Simulation summary

| Crystal | Space group | Case | experiment | Functional | Result |
|---|---|---|---|---|---|
| CdZnS2 | P3m1 | +1% biaxial strain parallel to (0001) | - | DFT (PBEsol) | cell volume per atom 22 A^3/atom |
| GdPt4P6 | C2/c | - | - | PBE+U | cell volume per atom 17 A^3/atom |
| NaBaZrBiO6 | F-43m | -0.5% biaxial strain in the (001) plane | - | vdW-DF-C09 | computed smallest direct gap 1.341 eV |
| MnP-type PtGe | Pnma | - | - | DFT (PBEsol) | density of electronic states g(E) within roughly 0.2 eV on either side of the Fermi level 0.262 states/eV per atom |
| Cu2ScAlO4 | P2/m | - | - | MACE-MPA-0 (machine-learned potential) | ΔE_f -2.3 eV/atom |
| Pb7S5Te2 | C2/m | under uniaxial strain of +0.75% in the [010] direction | - | DFT (PBEsol) | computed bandgap 0.2 eV |
| MnTe | I-4m2 | - | MnTe (NiAs type, P63/mmc): ordered moment 5 μB (for Mn) | SCAN | maximum site-projected spin moment 4.324 μB |
| CoIn2 | C2/c | - | - | RPBE | ΔE_f 0.1 eV/atom |
| WCu | P4/mmm | -3% biaxial strain parallel to (001) | - | rev-vdW-DF2 | lowest zone-center optical phonon frequency (negative if imaginary) 125.1 cm⁻¹ |
| TaSnS2 | P63/mmc | - | - | PET-MAD-S 1.6 (machine-learned potential) | lowest zone-center optical phonon frequency (negative if imaginary) 15.78 cm⁻¹ |
| AlPO4 | I-4 | - | AlPO4 (hexagonal, P3121): formation enthalpy -1734 kJ/mol (298.15 K) | DFT (PBE) | ΔE_f -2.6 eV/atom |
| SnGeTi4O12 | C2 | - | - | B3LYP | computed smallest direct gap 5.479 eV |